Crystal  Symmetry  Case  Functional  Remark  Substitutional energy [eV]
Pd4Al3Ge  R3  Sn substituting for Ge, 1 in 4  MACE-MPA-0 (machine-learned potential)  -  0.15
Al₂As₃In₃P₂  Cm, no. 8  In-site Ge (Ge_In) (next to 1 As and 3 P), 1 in 9  LDA  doubtful: it includes the strain energy of another functional's geometry  1.13
Ti2AlN  P63/mmc  Zn substituting for Al, 1 in 8  PBEsol  -  0.59
AgLi₃  P6₃/mmc, no. 194  Li-site Cu (Cu_Li), 1 in 18  PBEsol  -  0.22